{"formula": "rutile (titanium dioxide)", "case": "platinum replacing titanium, charge +2, spin 1, about C1 symmetry, nucleus: O with 3 Ti at 1.96 to 1.97 Å, 2.76 Å from the atom with the most spin, mean of 3 alike", "xc": "r2SCAN on HSE06 geometries", "nuclear quadrupole coupling constant of ¹⁷O [MHz]": 1.42, "∫(ρ↑ − ρ↓) dV over the atom's Voronoi cell [electrons]": 0.028}
{"formula": "m-hafnium oxide", "case": "tungsten replacing hafnium next to scandium replacing hafnium, charge +2, spin 1/2, about C1 symmetry, nucleus: O with 3 Hf at 2.04 to 2.18 Å, 2.74 Å from the atom with the most spin", "xc": "r2SCAN on HSE06 geometries", "remark": "the sign means little, as η is near 1", "nuclear quadrupole coupling constant of ¹⁷O [MHz]": -1.55}
{"formula": "α-Al2O3", "sg": "R-3c", "case": "Cl on O's site next to Si on Al's site, charge -1, spin 1/2, about C1 symmetry, nucleus: O with 1 Si at 1.87 Å and 3 Al at 1.88 to 1.95 Å, 1.87 Å from the atom with the most spin", "xc": "r2SCAN on HSE06 geometries", "nuclear quadrupole coupling constant of ¹⁷O [MHz]": -1.73, "∫(ρ↑ − ρ↓) dV over the atom's Voronoi cell [electrons]": 0.046}
{"formula": "α-quartz silica", "sg": "P3₂21, #154", "case": "tin replacing silicon next to magnesium replacing silicon, charge -1, spin 1/2, about C1 symmetry, nucleus: O with 1 Sn at 1.93 Å and 1 Mg at 2.01 Å, with the most spin", "xc": "r2SCAN on HSE06 geometries", "remark": "HSE06, which gave the structure, may spread the hole too far", "nuclear quadrupole coupling constant of ¹⁷O [MHz]": 9.46, "∫(ρ↑ − ρ↓) dV over the atom's Voronoi cell [electrons]": 0.597}
{"formula": "β-gallium oxide", "sg": "C2/m, #12", "case": "tantalum replacing gallium, charge +1, spin 1/2, on the Ga site with 6 O at a mean 2.00 Å, about Cs symmetry, nucleus: O with 2 Ga at 1.85 to 1.97 Å and 1 Ta at 2.01 Å, 2.01 Å from the atom with the most spin, mean of 2 alike", "xc": "r2SCAN on HSE06 geometries", "remark": "sensitive to the k-mesh; the sign means little, as η is near 1", "nuclear quadrupole coupling constant of ¹⁷O [MHz]": -3.08}
{"formula": "HfZrO₄ (HZO)", "sg": "Pc, #7", "case": "tungsten replacing hafnium next to gallium replacing hafnium, polar orthorhombic phase, Hf and Zr in alternate (001) planes, charge 0, spin 1/2, about C1 symmetry, nucleus: O with 1 W at 1.94 Å, 1 Hf at 2.22 Å and 1 Zr at 2.22 Å, 1.94 Å from the atom with the most spin", "xc": "r2SCAN on HSE06 geometries", "nuclear quadrupole coupling constant of ¹⁷O [MHz]": 3.61, "∫(ρ↑ − ρ↓) dV over the atom's Voronoi cell [electrons]": 0.062}
{"formula": "zircon-type hafnium silicate", "case": "oxygen-site vacancy next to lanthanum replacing hafnium, charge 0, spin 1/2, about Cs symmetry, nucleus: O with 1 Si at 1.61 Å, 1 Hf at 2.16 Å and 1 La at 2.31 Å, 5.65 Å from the atom with the most spin", "xc": "r2SCAN on HSE06 geometries", "remark": "this charge is never the stable one", "nuclear quadrupole coupling constant of ¹⁷O [MHz]": -2.72, "∫(ρ↑ − ρ↓) dV over the atom's Voronoi cell [electrons]": 0.005}
{"formula": "monoclinic ZrO2", "sg": "P21/c", "case": "Te on O's site, charge +1, spin 1/2, on the O site with 3 Zr at a mean 2.09 Å, about C1 symmetry, nucleus: O with 4 Zr at 2.18 to 2.30 Å and 1 O at 2.51 Å, 2.88 Å from the atom with the most spin", "xc": "DD-PBE0 on HSE06 geometries", "remark": "this charge is never the stable one; the sign means little, as η is near 1", "nuclear quadrupole coupling constant of ¹⁷O [MHz]": -0.68}
{"formula": "MgO (magnesium oxide)", "sg": "Fm3̄m, #225", "case": "nitrogen replacing oxygen next to aluminum replacing magnesium, charge +1, spin 1/2, about C2v symmetry, nucleus: O with 6 Mg at 2.08 to 2.11 Å, 3.01 Å from the atom with the most spin, mean of 2 alike", "xc": "r2SCAN on HSE06 geometries", "nuclear quadrupole coupling constant of ¹⁷O [MHz]": 0.40, "∫(ρ↑ − ρ↓) dV over the atom's Voronoi cell [electrons]": -0.002}
{"formula": "hexagonal La2O3", "sg": "P-3m1", "case": "Ge on La's site next to Ge on La's site, charge -1, spin 1/2, about C1 symmetry, nucleus: O with 1 Ge at 1.78 Å and 2 La at 2.42 to 2.59 Å, 1.78 Å from the atom with the most spin", "xc": "r2SCAN on HSE06 geometries", "remark": "this charge is never the stable one", "nuclear quadrupole coupling constant of ¹⁷O [MHz]": -5.11, "∫(ρ↑ − ρ↓) dV over the atom's Voronoi cell [electrons]": 0.107}
{"formula": "wurtzite zinc oxide", "case": "aluminum replacing zinc next to silver replacing zinc, charge +1, spin 1/2, about C1 symmetry, nucleus: O with 3 Zn at 1.95 to 1.97 Å and 1 Ag at 2.10 Å, 2.1 Å from the atom with the most spin", "xc": "r2SCAN on HSE06 geometries", "nuclear quadrupole coupling constant of ¹⁷O [MHz]": -2.10, "∫(ρ↑ − ρ↓) dV over the atom's Voronoi cell [electrons]": 0.142}